DFT results

| Compound | Space group | Case | Functional | Remark | Result | expt. |
|---|---|---|---|---|---|---|
| HfCrP | Pnma | - | rMS-RPBEl | - | density of electronic states g(E) within roughly 0.4 eV on either side of the Fermi level 0.695 states/eV per atom; spin polarization P close to the Fermi level 38.89 %; highest spin moment of any atom 1.186 Bohr magnetons | - |
| trigonal Mo<sub>2</sub>AlTlO<sub>8</sub> | P-3m1, trigonal | neutral interstitial Tl, 36 atoms/cell | AM05 | - | calculated largest gap near E<sub>F</sub> 3.324 eV; calculated occupied-unoccupied gap 0.000 eV | - |
| tetragonal IrLaCa<sub>2</sub>Sr | P4/mmm, tetragonal | neutral Ca antisite on the Sr site, 30 atoms/cell | MS0 | - | density of electronic states g(E) within roughly 0.4 eV on either side of the Fermi level 0.692 states/eV per atom | - |
| tetragonal Zr<sub>4</sub>N<sub>3</sub> | I4/mmm, tetragonal | neutral interstitial N, 35-atom simulation cell, N-rich chemical potentials | MACE-MPA-0 (machine-learned potential) | - | formation energy -3.06 eV | - |
| tetragonal TlCo<sub>2</sub>Se<sub>2</sub>(101) surface | I4/mmm, tetragonal | 3.6 Å thick film | HSE06 | doubtful: it includes the strain energy of another functional's geometry | surface energy 0.37 J/m^2 | - |
| Ba3Pd2Zn4 | C2/m | (001) surface, 8.8 Å film | GGA-PBEsol | doubtful | density of electronic states g(E) within roughly 0.2 eV on either side of the Fermi level 0.726 states/eV per atom | - |
| tetragonal AlB<sub>4</sub>N<sub>5</sub> | I-4, tetragonal | neutral Al antisite on the B site, 30 atoms per supercell, pure elements as reference | GGA-PBEsol | - | formation energy 1.42 eV | - |
| rhombohedral BiSbSeTe<sub>2</sub> | R3m, rhombohedral | free-standing 2D crystal, number of layers: 3 | rev-vdW-DF2 | - | calculated E<sub>g</sub> 0.44 eV | - |
| Mn3Ir | Pm-3m | (111) surface, 8.2 Å film | rev-vdW-DF2 | doubtful | calculated E<sub>g</sub> 0.00 eV | bulk Mn3Ir (L12 (AuCu3 type), Pm-3m): band gap 0 eV (metallic, no gap) |
| tetragonal ZnAgMg<sub>2</sub>Ba(100) surface | I4mm, tetragonal | 6.8 Å thick film | HISS | - | work function Φ 3.06 eV | - |
| orthorhombic Mo<sub>5</sub>V<sub>6</sub>Ti(010) surface | Cmmm, orthorhombic | 12.9 Å thick film | HSEsol | - | density of electronic states g(E) within roughly 0.2 eV on either side of the Fermi level 0.826 states/eV per atom | - |
| monoclinic Al<sub>6</sub>PAs<sub>5</sub>(100) surface | C2, monoclinic | 17.9 Å thick film | HSE06 | - | VBM depth below vacuum 5.87 eV | - |
| tetragonal Zn<sub>2</sub>Pd<sub>3</sub>Ti | P4/mmm, tetragonal | neutral Ti vacancy, 24 atoms per supercell, pure elements as reference | GGA-PBEsol | - | formation energy 2.29 eV | - |
| ScMnO3 | P21/c | - | LDA | not the ground state | highest spin moment of any atom 3.848 Bohr magnetons | ScMnO3 (hexagonal, P63cm): ordered moment 4 μB (for Mn, 4.2 K, approximate) |
| monoclinic Pt<sub>2</sub>BaP<sub>3</sub> | P2<sub>1</sub>/c, monoclinic | - | HSE06 | doubtful: it includes the strain energy of another functional's geometry | formation enthalpy -1.09 eV/atom | - |
| La2NiGa6 | Fm-3m | - | PBEsol+DMFT | - | largest screened d-shell local moment in the paramagnetic phase 0.033 Bohr magnetons; largest equal-time local magnetic moment of any d shell 1.000 Bohr magnetons; mass enhancement factor 1.054 | - |
| GaAl7Sb8 | Cm | - | OFR2 | - | calculated largest gap near E<sub>F</sub> 1.162 eV; calculated occupied-unoccupied gap 1.162 eV | - |
| Pd6Cu2Ge | P-62m | - | MACE-MPA-0 (machine-learned potential) | - | Voigt–Reuss–Hill shear modulus 40.38 GPa; Young's modulus (Voigt–Reuss–Hill average) 110.8 GPa; elastic stiffness coefficient c<sub>11</sub> 197.8 GPa; elastic stiffness coefficient c<sub>12</sub> 133.1 GPa; elastic stiffness coefficient c<sub>13</sub> 115.7 GPa; elastic stiffness coefficient c<sub>33</sub> 176.0 GPa | - |
| orthorhombic Ga<sub>2</sub>Ta<sub>3</sub>Zr(110) surface | Fmm2, orthorhombic | 4.5 Å thick film | GGA-PBEsol | - | surface energy 2.16 J/m^2 | - |
| rhombohedral GeBi<sub>2</sub>Te<sub>4</sub> | R-3m, rhombohedral | K dopant on a Bi site, 1 out of 8 | rVV10 | - | substitutional energy -0.11 eV | - |
| monoclinic Sn<sub>4</sub>Pb<sub>4</sub>S<sub>2</sub>TeSe<sub>5</sub> | Pm, monoclinic | - | PET-MAD-S 1.6 (machine-learned potential) | - | formation enthalpy -0.53 eV/atom | - |
| tetragonal CdZn<sub>4</sub>S<sub>4</sub>Se | I-4, tetragonal | - | r²SCAN | - | formation enthalpy -0.91 eV/atom | - |
| hexagonal Nb<sub>5</sub>Si<sub>3</sub> | P6<sub>3</sub>/mcm, hexagonal | Sc dopant on a Nb site (8-fold site), 1 out of 20 | r2SCAN+rVV10 | - | substitutional energy 0.39 eV | - |
| tetragonal Cd<sub>4</sub>Pt<sub>2</sub>Sr | P4<sub>2</sub>/mnm, tetragonal | neutral Sr vacancy, 28 atoms per supercell, pure elements as reference | r2SCAN+SOC | doubtful: it includes the strain energy of another functional's geometry | formation energy 3.73 eV | - |